DFT results

At the PET-MAD-S 1.6+D3(BJ) (machine-learned potential) level, PdYAs in F-43m, cubic (using the YPdSb cell parameters) shows a lowest ω_opt(Γ) (< 0 if imaginary) of 115.9 1/cm.

According to SevenNet-l3i5 (machine-learned potential), scheelite hafnium germanate has a lowest ω_opt(Γ) (< 0 if imaginary) of 130.5 1/cm.

According to rVV10, C3ClN in P2_1/m, monoclinic has a lowest ω_opt(Γ) (< 0 if imaginary) of 48.56 1/cm.

At the rVV10 level, SnTaZrS6 in P3m1, trigonal (at p = 1 GPa) shows a lowest ω_opt(Γ) (< 0 if imaginary) of 26.92 1/cm.

At the PBEsol level, Y2B in R-3m, rhombohedral (using the Y2C cell parameters) shows a lowest ω_opt(Γ) (< 0 if imaginary) of 116.3 1/cm.

At the r2SCAN+D3(BJ) level, α-AuO2F6 shows a lowest ω_opt(Γ) (< 0 if imaginary) of 76.81 1/cm.

According to r2SCAN, Cd2TlMn3Ti6 in Cmmm, orthorhombic has a lowest ω_opt(Γ) (< 0 if imaginary) of 78.37 1/cm.

According to PBEsol, AgBi2Sc3Se8 in R3m, rhombohedral has a lowest ω_opt(Γ) (< 0 if imaginary) of 43.08 1/cm.

At the GFN1-xTB (tight binding) level, ZrTi4N4 in I4/m, tetragonal shows a lowest ω_opt(Γ) (< 0 if imaginary) of 197.6 1/cm.

According to PBEsol, ZnAgCuSiSTe3 in P1, triclinic ((001) in-plane biaxial strain of +1.6%, no out-of-plane cell relaxation) has a lowest ω_opt(Γ) (< 0 if imaginary) of 44.43 1/cm.

In experiments on unstrained InSb (F-43m), the thermal conductivity is 0.17 W/(cm K) (273 K). In experiments on unstrained InSb (cubic, F-43m), the thermal conductivity is 0.17 W/(cm K) (300 K). In experiments on unstrained InSb (zincblende, F-43m), the thermal conductivity is 17 W/(m K) (298 K). At the PET-OMAD-S (machine-learned potential) level, wurtzite indium(III) antimonide (-4.5% (0001) biaxial strain) shows a lowest ω_opt(Γ) (< 0 if imaginary) of 27.46 1/cm, a lattice thermal conductivity (κxx + κyy + κzz)/3 at 300 K of 4.975 W/m·K, a lattice thermal conductivity perpendicular to the c axis at 300 K of 4.260 W/m·K, a lattice thermal conductivity in the c direction at 300 K of 6.406 W/m·K and an average κL at 300 K (isotopically pure) of 4.988 W/m·K.

According to HSE06, CuNiSr2 in R3m, rhombohedral has a lowest ω_opt(Γ) (< 0 if imaginary) of 71.86 1/cm.

According to HSE06, TaCoRh2 in P4/mmm has a lowest ω_opt(Γ) (< 0 if imaginary) of 133.3 1/cm.

According to PBEsol, WRuCu2 in Cmcm has a lowest ω_opt(Γ) (< 0 if imaginary) of 36.46 1/cm.

At the r2SCAN level, ordered Ba0.2Ca0.8Te in C2/m, monoclinic ((001) in-plane biaxial strain of -4.5%, no out-of-plane cell relaxation) shows a lowest ω_opt(Γ) (< 0 if imaginary) of 61.97 1/cm.

At the vdW-DF-cx level, BiSF in P3m1, trigonal shows a lowest ω_opt(Γ) (< 0 if imaginary) of 153.4 1/cm.